PCl4 (space group P-421m) by r²SCAN+D4 → density 2.07 g/cc
tetragonal LaC2 (space group I4/mmm) by r²SCAN → density 5.26 g/cc, E_hull (compound itself excluded from the hull) -24 meV atom⁻¹, E_coh 6.71 eV per atom, density of states at the Fermi level 0.33 per eV per atom [observed: density = 5.35 g/cm³ (α, tetragonal, X-ray)]
trivanadium pentoxide (space group #8) by r²SCAN+U → density 4.31 g/cc, E_hull (compound itself excluded from the hull) 17 meV atom⁻¹ [observed: V3O5 (P2/c): density = 4.73 g/cm³]
Li2Y3Al9 (space group #71) by GGA-PBE → density 3.22 g/cc, E_hull (compound itself excluded from the hull) 36 meV atom⁻¹, E_coh 3.71 eV per atom, density of states at the Fermi level 0.45 per eV per atom
Ta2NbN3 (space group #187) by r²SCAN → density 12.73 g/cc, E_hull (compound itself excluded from the hull) 21 meV atom⁻¹, E_coh 7.46 eV per atom, density of states at the Fermi level 0.04 per eV per atom
KVBr3 (space group Pnma) by r²SCAN+rVV10 → density 3.85 g/cc, E_hull (compound itself excluded from the hull) -3 meV atom⁻¹, E_coh 3.63 eV per atom
Ba3Nd2O6 (space group #148) by r²SCAN → density 5.52 g/cc
UO3 (space group Pnma) by r²SCAN → density 6.54 g/cc, E_coh 6.73 eV per atom [observed: UO3 (orthorhombic): density = 7.29 g/cm³ (printed as relative density)]
Co2Ni2Be (space group I4/mmm) by r²SCAN → density 8.18 g/cc, E_hull (compound itself excluded from the hull) 37 meV atom⁻¹, E_coh 4.67 eV per atom, density of states at the Fermi level 0.53 per eV per atom
YScH4 (space group #123) by GGA-PBE → density 3.67 g/cc, E_hull (compound itself excluded from the hull) 18 meV atom⁻¹, E_coh 3.57 eV per atom, density of states at the Fermi level 0.24 per eV per atom
potassium hexaiodoplatinate(IV) (space group #128) by r²SCAN → density 4.90 g/cc, E_hull (compound itself excluded from the hull) -28 meV atom⁻¹, E_coh 2.55 eV per atom [observed: K2PtI6 (Fm-3m): density = 4.963 g/cm³ (298 K)]
Rb3VO3Se (space group R3c) by r²SCAN+rVV10 → density 3.67 g/cc, E_hull (compound itself excluded from the hull) 15 meV atom⁻¹, E_coh 4.48 eV per atom
NaRuWO6 (space group #216) by r²SCAN → density 6.09 g/cc, E_hull (compound itself excluded from the hull) 60 meV atom⁻¹, E_coh 5.37 eV per atom, density of states at the Fermi level 0.10 per eV per atom
TmFe2O4 (space group #166) by r²SCAN → density 6.79 g/cc, E_hull (compound itself excluded from the hull) 45 meV atom⁻¹, density of states at the Fermi level 0.15 per eV per atom
NdCuPdO4 (space group #15) by GGA-PBE → density 7.24 g/cc, E_hull (compound itself excluded from the hull) -13 meV atom⁻¹, density of states at the Fermi level 0.34 per eV per atom
Co5NiPt2 (space group #123) by r²SCAN → density 12.80 g/cc, E_hull (compound itself excluded from the hull) 31 meV atom⁻¹, E_coh 5.04 eV per atom, density of states at the Fermi level 0.89 per eV per atom
triclinic copper(II) tungstate by r²SCAN → density 7.74 g/cc, E_hull (compound itself excluded from the hull) 2 meV atom⁻¹, E_coh 5.67 eV per atom [observed: density = 7.5 g/cm³ (298 K)]
Li2PbO2 (space group C2/c) by r²SCAN → density 7.04 g/cc, E_hull (compound itself excluded from the hull) 55 meV atom⁻¹, E_coh 3.96 eV per atom
europium(II) sulfate (space group #160) by r²SCAN+rVV10 → density 5.21 g/cc, E_hull (compound itself excluded from the hull) 99 meV atom⁻¹, E_coh 5.13 eV per atom [observed: EuSO4 (BaSO4 type, Pnma): density = 5.38 g/cm³ (X-ray diffraction)]
bismuth oxide iodide (space group #129) by GGA-PBE → density 6.92 g/cc, E_hull (compound itself excluded from the hull) -28 meV atom⁻¹, E_coh 3.28 eV per atom [observed: density = 7.92 g/cm³]
Cs2Ag2TiTe4 (space group #132), no spin by GGA-PBE → density 5.15 g/cc, E_coh 3.13 eV per atom
Sr2CoO3F (space group #107) by r²SCAN+rVV10 → density 5.29 g/cc, E_hull (compound itself excluded from the hull) 26 meV atom⁻¹, E_coh 5.35 eV per atom
Ca2TiO4 (space group #139) by r²SCAN+rVV10 → density 3.71 g/cc, E_hull (compound itself excluded from the hull) 43 meV atom⁻¹, E_coh 6.37 eV per atom
CaAl2Si2-type BaMg2As2 (space group #164) by r²SCAN+rVV10 → density 4.17 g/cc, E_hull (compound itself excluded from the hull) -127 meV atom⁻¹, E_coh 3.55 eV per atom
lithium fluoride (space group #221) by r²SCAN → density 2.70 g/cc, E_coh 4.09 eV per atom [observed: LiF (Fm-3m): cohesive energy = 852 kJ/mol (atomization energy of the solid, per formula unit); LiF (rock-salt, Fm-3m): density = 2.6 g/cm³]
zinc tetracyanoplatinate (space group #132) by r²SCAN → density 3.13 g/cc, E_hull (compound itself excluded from the hull) 225 meV atom⁻¹, E_coh 5.58 eV per atom
LiBeN (space group #62) by GGA-PBE → density 2.47 g/cc, E_coh 4.33 eV per atom
Li5Ir2Ga2 (space group P-3m1) by r²SCAN → density 7.48 g/cc, E_coh 3.47 eV per atom, density of states at the Fermi level 0.30 per eV per atom
MnNiRuSn (space group #216) by r²SCAN → density 9.53 g/cc, E_hull (compound itself excluded from the hull) 20 meV atom⁻¹, E_coh 4.57 eV per atom, density of states at the Fermi level 0.27 per eV per atom
Cs2O (space group I41/amd) by GGA-PBEsol → density 4.29 g/cc [observed: Cs2O (hexagonal, R-3m): density = 4.65 g/cm³ (298 K)]
U9B2N9 (space group C2/m) by r²SCAN → density 13.66 g/cc, E_hull (compound itself excluded from the hull) 10 meV atom⁻¹, E_coh 6.65 eV per atom, density of states at the Fermi level 0.58 per eV per atom
aluminium fluoride (space group #190) by r²SCAN → density 3.02 g/cc, E_hull (compound itself excluded from the hull) 133 meV atom⁻¹, E_coh 5.29 eV per atom [observed: AlF3 (R-3c): cohesive energy = 2067.5 kJ/mol (298.15 K, enthalpy of atomisation at 298 K); AlF3 (trigonal, R-3c): density = 3.1 g/cm³]